Calculated properties

reaction TiCl(OH)3(g) + e⁻ → TiCl(OH)2⁻(g) + OH(g) by B2GP-PLYP-D3(BJ)//ωB97X-D3(BJ) (remark: not checked against measurements; a ground state's spin is unsure) → minimum energy thermochemically required for the reaction at 0 K 3.91 eV
gas-phase DEA reaction IrOCl4 + e⁻ → IrCl4⁻ + O by CCSD(T)//ωB97X-D3(BJ) (remark: not checked against measurements; a large triples correction) → minimum energy thermochemically required for the reaction at 0 K -1.52 eV
gas-phase electron-impact dissociative ionization Mo(CO)4(OH2) + e⁻ → H2O⁺ + Mo(CO)4 + 2e⁻ by PBE0-D3(BJ)//ωB97X-D3(BJ) (remark: not checked against measurements) → minimum energy thermochemically required for the reaction at 0 K 13.31 eV
gas-phase dissociative electron attachment e⁻ + Hdmpd → CH3CCHC(CH2)CH3 + CH3⁻, parent molecule: 2,4-dimethyl-1,3-pentadiene by B2GP-PLYP-D3(BJ)//ωB97X-D3(BJ) (remark: not checked against measurements) → minimum energy thermochemically required for the reaction at 0 K 4.07 eV
gas-phase dissociative ionization e⁻ + SbMe2(NCO) → SbMe(NCO) + CH3⁺ + 2 e⁻ by PBE0-D3(BJ)//ωB97X-D3(BJ) (remark: not checked against measurements) → minimum energy thermochemically required for the reaction at 0 K 12.47 eV
gas-phase dissociative electron attachment e⁻ + AlH(NMe2)2 → AlH(NMe2)⁻ + NMe2 by CCSD(T)//ωB97X-D3(BJ) (remark: not checked against measurements) → minimum energy thermochemically required for the reaction at 0 K 2.87 eV
gas-phase dissociative ionization e⁻ + 2-C5F8 → C2F5 + CF3CC⁺ (rearranged) + 2 e⁻, parent molecule: octafluoro-2-pentyne by r²SCAN-D4//ωB97X-D3(BJ) → minimum energy thermochemically required for the reaction at 0 K 15.06 eV
gas-phase dissociative electron attachment e⁻ + TaCl(OMe) → TaCl + OCH3⁻ by ωB97M-V//ωB97X-D3(BJ) (remark: not checked against measurements; a ground state's spin is unsure; spin-contaminated) → minimum energy thermochemically required for the reaction at 0 K 3.90 eV
the gas-phase dissociative electron attachment e⁻ + C2N2 → CN⁻ + CN, parent molecule: cyanogen by r²SCAN-D4//ωB97X-D3(BJ) (remark: not checked against measurements) → minimum energy thermochemically required for the reaction at 0 K 2.17 eV
gas-phase dissociative electron attachment e⁻ + ZnCpCl → ZnCl + Cp⁻ by ωB97M-V//ωB97X-D3(BJ) (remark: not checked against measurements) → minimum energy thermochemically required for the reaction at 0 K 1.14 eV
gas-phase dissociative electron attachment e⁻ + GeMe3(CF3) → GeMe2(CF3) + CH3⁻ by r²SCAN-D4//ωB97X-D3(BJ) (remark: not checked against measurements) → minimum energy thermochemically required for the reaction at 0 K 3.34 eV
the gas-phase dissociative electron attachment e⁻ + Mo(O)Me → MoMe + O⁻ by PBE0-D3(BJ)//ωB97X-D3(BJ) (remark: not checked against measurements) → minimum energy thermochemically required for the reaction at 0 K 4.43 eV
gas-phase ion-pair formation e⁻ + nacnac → CH3NC(CH3)CHCCH3⁻ + NMe⁺ (rearranged) + e⁻, parent molecule: the neutral radical of the N,N'-dimethyl-2,4-pentanediiminato ligand by ωB97M-V//ωB97X-D3(BJ) (remark: not checked against measurements) → minimum energy thermochemically required for the reaction at 0 K 10.43 eV
the gas-phase dissociative ionization e⁻ + Ti(SiH3)Cl3 → TiCl3⁺ + SiH3 + 2 e⁻ by B2GP-PLYP-D3(BJ)//ωB97X-D3(BJ) (remark: not checked against measurements) → minimum energy thermochemically required for the reaction at 0 K 10.61 eV
gas-phase dissociative electron attachment e⁻ + SnMeBr → SnMe⁻ + Br by B2GP-PLYP-D3(BJ)//ωB97X-D3(BJ) (remark: not checked against measurements) → minimum energy thermochemically required for the reaction at 0 K 2.63 eV
gas-phase ion-pair process e⁻ + As(NCO)3 → As(NCO)2⁺ + NCO⁻ + e⁻ by r²SCAN-D4//ωB97X-D3(BJ) (remark: not checked against measurements) → minimum energy thermochemically required for the reaction at 0 K 7.89 eV
gas-phase ion-pair formation e⁻ + V(OMe) → V⁺ + OCH3⁻ + e⁻ by r²SCAN-D4//ωB97X-D3(BJ) (remark: not checked against measurements) → minimum energy thermochemically required for the reaction at 0 K 9.35 eV
gas-phase ion-pair formation e⁻ + MoO2(OEt) → MoO2⁻ + OEt⁺ (rearranged) + e⁻ by CCSD(T)//ωB97X-D3(BJ) (remark: not checked against measurements; some of this molecule's thresholds have a large triples correction) → minimum energy thermochemically required for the reaction at 0 K 8.84 eV
O⁺ fragment ion production via e⁻ + TaOF → TaF + O⁺ + 2e⁻ in the gas phase by B2GP-PLYP-D3(BJ)//ωB97X-D3(BJ) (remark: not checked against measurements; spin-contaminated) → minimum energy thermochemically required for the reaction at 0 K 21.66 eV
gas-phase DEA reaction C2F3Br + e⁻ → CFBrCF⁻ + F, parent molecule: bromotrifluoroethylene by CCSD(T)//ωB97X-D3(BJ) (remark: not checked against measurements) → minimum energy thermochemically required for the reaction at 0 K 2.76 eV
the gas-phase dissociative ionization e⁻ + ZrMeF → ZrMe + F⁺ + 2 e⁻ by CCSD(T)//ωB97X-D3(BJ) (remark: not checked against measurements; a ground state's spin is unsure; spin-contaminated) → minimum energy thermochemically required for the reaction at 0 K 23.94 eV
gas-phase electron-impact dissociative ionization AsCl2(NCO) + e⁻ → NCO⁺ + AsCl2 + 2e⁻ by ωB97M-V//ωB97X-D3(BJ) (remark: not checked against measurements) → minimum energy thermochemically required for the reaction at 0 K 14.89 eV
the gas-phase dissociative ionization e⁻ + MoMeF4 → MoF4⁺ + CH3 + 2 e⁻ by r²SCAN-D4//ωB97X-D3(BJ) (remark: not checked against measurements) → minimum energy thermochemically required for the reaction at 0 K 11.13 eV
gas-phase electron-impact dissociative ionization e + AsH2(CF3) → AsH2⁺ + CF3 + 2e by CCSD(T)//ωB97X-D3(BJ) (remark: not checked against measurements) → minimum energy thermochemically required for the reaction at 0 K 12.04 eV